{"formula": "InSe", "sg": "C2/m", "xc": "r2SCAN+rVV10", "volume [A^3/atom]": 29.2}
{"formula": "HfCr₂ intermetallic", "sg": "Fd-3m", "xc": "r2SCAN+rVV10", "volume [A^3/atom]": 14.5}
{"formula": "La₂AlWN₅ (lanthanum aluminum tungsten nitride)", "sg": "P2₁/c", "xc": "r²SCAN", "volume [A^3/atom]": 16.6}
{"formula": "WCuSi₂ (tungsten copper silicide)", "sg": "Cm", "xc": "r²SCAN", "volume [A^3/atom]": 12.9}
{"formula": "NaNdO2", "sg": "I41/amd", "xc": "r2SCAN+rVV10", "volume [A^3/atom]": 15.2}
{"formula": "Ca₃MoO₅ (calcium molybdenum oxide)", "sg": "Cmcm", "xc": "r2SCAN+U", "volume [A^3/atom]": 13.6}
{"formula": "MnFeSc₂O₆ (manganese iron scandium oxide)", "sg": "P2₁/m", "xc": "r2SCAN+U", "volume [A^3/atom]": 11.1}
{"formula": "Mn₂ZnAl₃ intermetallic", "sg": "Pmma", "xc": "r²SCAN", "volume [A^3/atom]": 14.2}